Simulation summary

| formula | symmetry | case | theory | remark | result | experimental value |
|---|---|---|---|---|---|---|
| tetragonal Mn2As | P4/nmm | (001) facet, d_slab = 19.0 Å | PBEsol | doubtful: it includes the strain energy of another functional's geometry | surface energy σ 1.37 J/m^2 | - |
| AlAs | - | (110) facet, d_slab = 4.1 Å | LDA | doubtful: it includes the strain energy of another functional's geometry | surface energy σ 0.74 J/m^2 | - |
| Si3GeCSn | Cm | - | PBE | - | cell volume per atom 19.3 Å³ per atom | - |
| HfSe2 | - | sheet | MS2 | - | IP 5.83 eV | - |
| Zn2GaAl3O8 | R-3m | neutral Zn vacancy, 28-site supercell, all Δμ = 0 relative to the elemental phases | PBE | - | E_form 6.09 eV | - |
| 4H-SnS2 | - | free-standing 2D crystal, 1-layer | HSEsol | - | electron affinity 5.03 eV | SnS2 (P-3m1): electron affinity 4.24 eV |
| ScInN2 | P2/m | neutral Sc antisite on the In site (site 2 of 2), calculated in a cell of 24 atoms | PBEsol | - | theoretical largest eigenvalue gap in the neighborhood of the Fermi level 1.223 eV; theoretical ε(lowest unoccupied) − ε(highest occupied) 1.223 eV | - |
| IrWO5 | Amm2 | (110) facet, d_slab = 5.5 Å | PBE | - | mean nearest-neighbour distance 1.776 angstrom; slab thickness between the outermost nuclei 6.095 angstrom; min. internuclear distance 1.705 angstrom | - |
| inverse Heusler Mn2RuSi | F-43m | - | PBEsol | doubtful | DOS within ~0.2 eV of EF 0.315 states/eV per atom; avg. Fermi velocity vF 2.387 10⁵ m/s; spin polarization near the Fermi level 79.65 %; maximum local spin moment 2.513 μB | - |
| Al2In2P2AsSb | Pm | - | r2SCAN | - | effective mass of electrons 0.13 m0 | - |
| SrCd2As2 | P-3m1 | (0001) facet, d_slab = 14.7 Å | PBEsol | - | surface energy σ 0.52 J/m^2 | - |
| spinel MgRh2O4 | - | neutral Mg vacancy, calculated in a cell of 28 atoms | PBEsol | - | theoretical largest eigenvalue gap in the neighborhood of the Fermi level 0.713 eV; theoretical ε(lowest unoccupied) − ε(highest occupied) 0.000 eV | - |
| Sc3YAl2N6 | C2 | - | PBE0 | - | theoretical largest eigenvalue gap in the neighborhood of the Fermi level 2.711 eV; theoretical ε(lowest unoccupied) − ε(highest occupied) 2.711 eV | - |
| HfGeO4 | Cmmm | (100) facet, d_slab = 9.8 Å | CHGNet 0.3.0+D3(BJ) (machine-learned potential) | - | surface energy σ 1.13 J/m^2 | - |
| CsCl | - | (001) surface slab, roughly 11 Å in thickness, outermost Cs sites occupied by Ag | HSE06 | - | electron affinity 5.22 eV | - |
| Li2GeO3 | Cmc2_1 | (100) facet, d_slab = 9.7 Å | r2SCAN | - | surface energy σ 0.66 J/m^2 | - |
| CsCl-type CsBr | Pm-3m | - | revPBE | - | effective mass of electrons 0.31 m0 | - |
| Nb5W3Se8S8 | P1 | - | PBE+D3(BJ) | - | density 6.736 g/cm^3; mean nearest-neighbour distance 2.464 angstrom; lattice constant a 6.613 angstrom; unit-cell edge length b 6.614 angstrom; cell parameter along the c axis 12.71 angstrom; average distance between W and its 6 nearest neighbours 2.483 angstrom | - |
| WMoGe2Si2 | Cmmm | Al substituting for Ge, sublattice concentration 1/12 | r2SCAN | - | lattice constant a 4.616 angstrom; unit-cell edge length b 8.017 angstrom; cell parameter along the c axis 4.607 angstrom; mean dopant-site bond length (CN = 10) 2.666 angstrom; volume change per atom -0.108 % | - |
| Na2Li2Ta3NbO12 | R3 | - | LDA | doubtful: the cell and its end members may not have kept one structure | ΔE_mix vs. R3 NaLiNb2O6 and R3 NaLiTa2O6 0.961 meV atom⁻¹ | - |
| Ba2LaNbO6 | C2/m | (010) facet, d_slab = 12.3 Å | PBEsol | - | IP 4.78 eV | - |
| C54 TiSi2 | - | (001) facet, d_slab = 4.3 Å | PBEsol | - | mean nearest-neighbour distance 2.470 angstrom; slab thickness between the outermost nuclei 2.207 angstrom; min. internuclear distance 2.441 angstrom | - |
| Cu2InGaO4 | P2/m | neutral O vacancy (next to 1 Cu, 1 Ga and 2 In), calculated in a cell of 32 atoms | PBEsol | - | theoretical largest eigenvalue gap in the neighborhood of the Fermi level 1.260 eV; theoretical ε(lowest unoccupied) − ε(highest occupied) 1.260 eV | - |
| BaSrZrGeO6 | F-43m | K substituting for Ba, 1 in 4 | PET-MAD-S 1.6 (machine-learned potential) | - | substitutional energy 3.71 eV | - |